First-principles data

Q: What does r²SCAN give for Sc5Zr2Ta3Os10(110) surface (C2/m)?
A: The E_vac − EF is 3.78 eV.

Q: What does GGA-PBEsol give for K2Sc6Te9(0001) surface (P-62m)?
A: The E_vac − EF is 1.24 eV.